Calculated properties

According to HSE06 on r2SCAN geometries, a Ga atom (with a share of the trapped electrons; neighbours O at 1.86, 1.87 and 2.00 Å; nearest metal In at 2.77 Å; 1.63 Å from the defect) at an O vacancy (charge 0; the missing O was bonded to 1 In and 1 Ga; nearest metals In at 1.6 Å, Ga at 1.6 Å, In at 3.2 Å, Zn at 3.6 Å and Ga at 3.8 Å) in amorphous InGaZnO4 of low density (4.75 g/cm³) (remark: such values missed their lab check; a learned potential made the glass; the sign means little, as η is near 1) has a ⁷¹Ga quadrupolar coupling constant C_Q of 18.2 MHz and an electric-field-gradient (EFG) asymmetry η of 0.98.